clean (110) facet of Mo, reaction Hf(NMe2)4 → Hf(NMe2)3* + NMe2* (Hf(NMe2)4 = tetrakis(dimethylamido)hafnium) at a full inhibitor layer of butanal (bound by butanal → C4H7O* + ½ H2; 5.9 per nm²), 1.54 nm² surface unit cell, gas-phase pressure of 10 Pa by transition-state theory on rev-vdW-DF2//r2SCAN+rVV10 (remark: not checked against measurements; from a constrained structure, not a true saddle; with estimated vibrations) => log10 of the rate constant from the adsorbed state in s⁻¹ at 250 °C -48.0
rutile TiO2 with 1 Hf for Ti in 16 formula units, stress-free, space group Fmmm by HSE06 on r2SCAN+rVV10 geometries (remark: not checked against measurements) => calculated VBM–CBM gap 3.42 eV
wurtzite GaN (space group P6₃mc, no. 186), Ga-site vacancy paired with a Ge atom occupying a Ga lattice site, charge +1, spin 3/2, about C1 symmetry, nucleus: Ga with 4 N at 1.93 to 1.94 Å, 1.93 Å from the atom with the most spin by DD-PBE0 on HSE06 geometries (remark: the ground state is unsure; the isotropic part lacks core polarization) => isotropic hf interaction constant a of ⁶⁹Ga -33.9 MHz, ⁶⁹Ga anisotropic hyperfine parameter b (A∥ = a + 2b) -0.47 MHz
MgO (space group Fm3̄m, no. 225), Sr atom occupying a Mg lattice site, 1 × 10²⁰ neutral defects per cubic centimeter by PBEsol (partly with r2SCAN force constants) + T-matrix and Boltzmann transport (remark: the same calculation in r2SCAN missed its lab check) => average inverse phonon lifetime due to defects at 2 THz 0.94 ns⁻¹, average inverse phonon lifetime due to defects at 3 THz 6.3 ns⁻¹, average inverse phonon lifetime due to defects at 4 THz 53 ns⁻¹, average inverse phonon lifetime due to defects at 6 THz 130 ns⁻¹, average inverse phonon lifetime due to defects at 8 THz 93 ns⁻¹, average inverse phonon lifetime due to defects at 12 THz 190 ns⁻¹
near-interface regular Ga–O bond, a-Al₂O₃ on a-In₃GaZn₂O₈, 0.4 Å into the amorphous Al2O3 from interface 1, total charge 0, reaction: Ga-O + H2 → Ga-H + H-O by HSE06 (remark: one path at one site in one model; not checked against measurements) => forward barrier height 1.40 eV, activation energy of the reverse reaction 0.25 eV, total-energy change from initial to final state 1.14 eV
polar orthorhombic (Pca21) Hf0.5Zr0.5O2 with Sr on 3.12% of the cation sites and compensating vacancies on 1.56% of the O sites, (001) film at 0% biaxial strain, one quasi-random Zr16Hf15SrO63 cell by LDA (remark: not checked against measurements) => tr(ε^S)/3 (static, relative) 23.0, clamped out-of-plane dielectric constant of the film (static) 24.2, ⟨ε_∞⟩ 5.27, ε_aa(0) at fixed strain, a being the long axis 20.3, clamped static relative permittivity along b 24.5, static k value along the polar c axis at fixed strain 24.2
aluminum and silicon co-doped monoclinic ZrO₂ (P21/c) on 6.25% and 3.12% of cation sites respectively, with 1.56% of O sites vacant for charge compensation, 0 GPa, Zr₂₉Al₂SiO₆₃ quasirandom supercell, single configuration by LDA (remark: not checked against measurements) => shortest lattice parameter of the pseudocubic cell 5.076 Å, intermediate pseudocubic lattice parameter 5.091 Å, longest edge of the pseudocubic cell 5.283 Å
gaseous IrMeF⁻, singlet, rearranged, anion of: fluoro(methyl)iridium by r2SCAN-D4//ωB97X-D3(BJ) (remark: a ground state's spin is unsure) => singlet–triplet splitting ΔE_ST (triplet minus singlet, no ZPE) 0.22 eV